Simulation summary

crystal	space group	method	electronic density of states near the Fermi level (within about 0.2 eV) [states/eV per atom]
Hf4MgN2Se	P-6m2, No. 187	PBEsol	0.414
GaN4	C2/m, No. 12	PBEsol	0.303